Within r²SCAN, the 193Ir Mössbauer effect in Al12 Ca2 Ir7 [No. 174] is found to have a site-averaged isomer shift δ$_{IS}$ (rel. to Ir metal) of 0.79 mm/s.
The 193Ir Mössbauer spectrum of MnRuIr6 [P-6m2] was studied in r²SCAN, where its site-averaged isomer shift δ$_{IS}$ (rel. to Ir metal) equals 0.32 mm/s.